Simulation summary

## N on O's site near the interface of SiO2 on Si3N4, 1.4 Å into the amorphous SiO2 from interface 2, at a site bonded to 2 Si
r²SCAN results
remark: one site in one model; the same calculation in HSE06 missed its lab check
(0/-1) charge transition level above the VBM of amorphous Si3N4: 0.65 eV